{"formula": "Ni7Li3Cu2", "sg": "Pmm2", "xc": "MACE-MPA-0 (machine-learned potential)", "bulk modulus [GPa]": 111}
{"formula": "Ag₄AlGa", "sg": "P321, trigonal", "xc": "r2SCAN", "density of states within about 0.4 eV of the Fermi level [states/eV per atom]": 0.279, "energy of mixing from Ag2Al and Ag2Ga in the P-62m structure [meV/atom]": 1.187}
{"formula": "Sr₅CaO₆", "sg": "C2/m, monoclinic", "xc": "HSE06", "mean distance from Sr to its 6 nearest neighbours [Å]": 2.568}
{"formula": "CoPd (101̄0) surface", "sg": "P3̄m1, trigonal", "case": "thickness t = 4.6 Å", "xc": "r2SCAN", "net magnetic moment [μB per atom]": 1.13}
{"formula": "In4Ga3PAs6", "sg": "P1", "case": "neutral Ga vacancy (site 3 of 3), 28-atom cell, from the pure elements", "xc": "MACE-MPA-0 (machine-learned potential)", "formation energy [eV]": 2.24}
{"formula": "TaSSe", "sg": "R3m, rhombohedral", "case": "two-dimensional (2D) nanosheet, 2-layer", "xc": "rev-vdW-DF2", "remark": "doubtful", "work function [eV]": 5.93}
{"formula": "Mg₂Y₃CrS₈", "sg": "R3̄m, rhombohedral", "case": "neutral Mg vacancy (V_Mg), 28-atom supercell, elemental reference states", "xc": "HSE06", "remark": "doubtful: it includes the strain energy of another functional's geometry", "formation energy [eV]": 6.44}
{"formula": "Li₈S₃O", "sg": "Pm3̄m, cubic", "xc": "GW (G0W0 from PBE)", "theoretical band gap [eV]": 4.79}